First-principles data

At the r2SCAN + T-matrix and Boltzmann transport level, the As vacancy in zinc-blende GaAs (charge +1, no free-carrier scattering, 1e20 defects/cm³) (remark: this method missed its lab check on dopants that give free carriers; the defect's scattering is probably a little low; a lower structure may have been missed; this charge state may not be the stable one) shows a phonon thermal conductivity at 200 K of 21.0 W/mK, a phonon thermal conductivity at 400 K of 13.2 W/mK and a phonon thermal conductivity at 600 K of 9.86 W/mK.

At the PBEsol (partly with r2SCAN force constants) + T-matrix and Boltzmann transport level, cadmium on the silicon site (CdSi) in 3C-SiC [F-43m, No. 216] (charge +1, 3 unpaired electrons, no free-carrier scattering, 1e20 defects/cm³) (remark: the same calculation in r2SCAN missed its lab check on dopants that give free carriers; the defect's scattering is probably a little low; leaves out scattering by the defect's spin or reorientation; may not be converged in the phonon mesh; from a small supercell, whose images affect the defect strongly; sensitive to a small gap between the defect's levels) shows a phonon thermal conductivity at 200 K of 230 W/mK, a phonon thermal conductivity at 400 K of 145 W/mK and a phonon thermal conductivity at 600 K of 107 W/mK.

At the PBEsol (partly with r2SCAN force constants) + T-matrix and Boltzmann transport level, Pd on Al's site in alpha-Al2O3 [R-3c] (charge +1, no free-carrier scattering, 1e20 defects/cm³, averaged over directions) (remark: the same calculation in r2SCAN missed its lab check on dopants that give free carriers; the defect's scattering is probably a little low) shows a phonon thermal conductivity at 200 K of 48.0 W/mK, a phonon thermal conductivity at 400 K of 21.3 W/mK and a phonon thermal conductivity at 600 K of 14.3 W/mK.

According to HSE06 (partly with r2SCAN force constants) + T-matrix and Boltzmann transport, fluorine on the phosphorus site (FP) in zinc-blende InP [F-43m, No. 216] (neutral, F relaxed off the site, like an interstitial beside a vacancy, 1e20 defects/cm³) (remark: the same calculation in r2SCAN missed its lab check; rough, as an atom is too loosely held to be harmonic) has a phonon thermal conductivity at 200 K of 22.7 W/mK, a phonon thermal conductivity at 400 K of 13.8 W/mK and a phonon thermal conductivity at 600 K of 10.2 W/mK.